Computed values

We ran r²SCAN on AgCl2I2LiTl2 [#25] and found that its volume is 32.0 Å^3/atom.
We ran r²SCAN on the (100) surface of Cu2InFeSe4 [I-42m] (11.3 Å film) and found that its DOS within ~0.2 eV of E_F is 0.303 states/eV per atom, its spin polarisation of the electronic states near the Fermi level is 90.81 % and its maximum site-projected spin moment is 3.575 μ_B.